r2SCAN with the gap of HSE06, with independent particles run on monoclinic SrMo₅O₈ [P2₁/c], gap: HSE06, wavelength: 1000, pitch: 450, height: 499 finished: film's refractive index n at 1000 nm = 3.93, film's extinction coefficient k at 1000 nm = 0.56